DFT results

CH3CH(CH3)OH* → CH3C(CH3)OH* + H* on Mo(110) precovered with 1.8 CH2CHCHCH2/nm², 1.12 nm² cell | r²SCAN+rVV10//rev-vdW-DF2 (remark: the same calculation in rev-vdW-DF2 missed its lab check on clean surfaces' barriers; the layer has a lower arrangement that the search missed; any barrier to entering the layer is left out) | apparent activation barrier, referenced to the gas-phase reactant: 0.05 eV
reaction Ru(Me-amd)2(CO)2* → Ru(Me-amd)(CO)2* + Me-amd* on Ru(10-15) precovered with 10.6 B per nm², 1.69 nm² cell, Me-amd: N,N'-dimethylacetamidinate | rev-vdW-DF2 (remark: this method missed its lab check on clean surfaces' barriers; the surface itself rearranges; the search may have missed a lower arrangement of the layer; only an estimate, as no saddle converged) | apparent activation barrier, referenced to the gas-phase reactant: -3.14 eV
conversion of adsorbed CH3CH2OH to adsorbed CH3CHOH plus adsorbed hydrogen on Rh(111) covered beforehand by 1.3 hfac per nm², 1.57 nm² cell, hfac: hexafluoroacetylacetonate | r²SCAN+rVV10//rev-vdW-DF2 (remark: the same calculation in rev-vdW-DF2 missed its lab check on clean surfaces' barriers; any barrier to entering the layer is left out; the slab's lower magnetic state isn't used) | apparent activation barrier, referenced to the gas-phase reactant: -0.63 eV
the reaction Ir(EtCp)(cod)* → Ir(cod)* + (EtCp)* on Ir(111) precovered with 5.6 CO per nm², 1.61 nm² cell, cod: 1,5-cyclooctadiene | optB88-vdW//rev-vdW-DF2 (remark: the same calculation in rev-vdW-DF2 missed its lab check on clean surfaces' barriers; the barrier may be too high, as the path starts above the reactants' lowest state; any barrier to entering the layer is left out; DFT didn't follow the whole path) | apparent activation barrier, referenced to the gas-phase reactant: -0.29 eV
SiH3N(CH3)2* → SiH2N(CH3)2* + H* on Cl-precovered, Si-terminated Mo3Si(110) (8.9 Cl/nm²), 1.35 nm² cell | RPBE//rev-vdW-DF2 (remark: the layer rearranges into a higher form than its reference, and a lower one may exist) | apparent activation barrier, referenced to the gas-phase reactant: 2.98 eV
reaction Ni(CH2CHCH2)(Cp)* → Ni(cyclo[CCHCHCHCH])(CH2CHCH2)* + H* on Al/Ni-terminated NiAl(110) precovered with 10.7 H per nm², 0.94 nm² cell | RPBE//rev-vdW-DF2 | apparent activation barrier, referenced to the gas-phase reactant: 1.75 eV | change in transition-state energy from the clean surface, with both energies relative to the gas: 0.25 eV
SiH3Cl* → SiH2Cl* + H* on the Si-terminated CoSi2(111) surface with 1.8 PF3/nm² preadsorbed, 1.12 nm² cell | optB88-vdW//rev-vdW-DF2 (remark: the same calculation in rev-vdW-DF2 missed its lab check on clean surfaces' barriers; any barrier to entering the layer is left out; the saddle is mainly another motion than the bond's breaking; DFT didn't follow the whole path) | apparent activation barrier, referenced to the gas-phase reactant: 0.21 eV
the reaction SiH2Cl2* → SiHCl2* + H* on Ni/Si-terminated NiSi(111) precovered with 1.9 Me-amd per nm², 1.54 nm² cell, Me-amd: N,N'-dimethylacetamidinate | r²SCAN+rVV10//rev-vdW-DF2 (remark: the same calculation in rev-vdW-DF2 missed its lab check on clean surfaces' barriers; the barrier may be too high, as the path starts above the reactants' lowest state; the layer rearranges into a higher form than its reference, and a lower one may exist; the search may have missed a lower arrangement of the layer; the saddle is mainly another motion than the bond's breaking) | apparent activation barrier, referenced to the gas-phase reactant: -0.06 eV